DFT results

trigonal Nb$_2$CN in P3m1, no. 156, +3.6% [1$\bar{1}$00] uniaxial strain by PBEsol -> N(E) within ~0.2 eV of E$_F$ 0.636 states/eV per atom, average band velocity magnitude at E$_F$ 3.922 10⁵ m/s, strain energy 2.917 meV atom⁻¹, uniaxial stress σ (positive in tension) 2.221 GPa